When a sheet of ZrSnS2TeSe is calculated with r²SCAN (remark: doubtful: it includes the strain energy of another functional's geometry), the mixing energy relative to isostructural ZrSnS2Se2 and ZrSnS2Te2 sheets is 4.113 meV/atom.